Calculated properties

| Formula | Symmetry | System | Theory | Remark | Result |
|---|---|---|---|---|---|
| InSbSe₂ | R3̄m | (101̄0) slab, thickness t = 7.2 Å | HSE12s | - | ionisation energy 4.85 eV |
| Zr₃TiVN₅ | Imm2 | (010) slab, thickness t = 8.9 Å | MACE-MPA-0 (machine-learned potential) | not the ground state | surface energy per unit area 1.31 J/m² |